{"formula": "AgRb₃Se₂", "sg": "#167", "xc": "DFT (r2SCAN)", "density [g/cm^3]": 3.64, "decomposition energy (negative if stable) [meV per atom]": -27, "cohesive energy [eV atom⁻¹]": 2.75}